{"formula": "amorphous InGaZnO4 of low density (4.75 g/cm³)", "case": "O atom (bonded to 1 In and 3 Zn at 1.87 to 2.24 Å), defect-free, quenched sample 3", "xc": "LAK on r²SCAN geometries", "remark": "such values missed their lab check; a learned potential made the glass", "quadrupole coupling C_Q of ¹⁷O [MHz]": 3.58}
{"formula": "amorphous oxide with a metal composition of In:Ga:Zn = 2:1:1", "case": "O atom (bonded to 2 In and 2 Zn; to 2 In and 1 Zn without the defect; 3.42 Å from the defect) at interstitial H (charge +1; as a hydroxyl; nearest metals Zn at 2.3 Å, Ga at 2.4 Å, Zn at 2.9 Å, Zn at 3.0 Å and In at 3.0 Å)", "xc": "HSE06 on r²SCAN geometries", "remark": "such values missed their lab check; a learned potential made the glass; the structure isn't a minimum in HSE06", "quadrupole coupling C_Q of ¹⁷O [MHz]": -1.61}